intermetallic RhNiAgIn₃ (space group Amm2), +2% biaxial strain in the (001) plane by WC -> calculated band gap 0.00 eV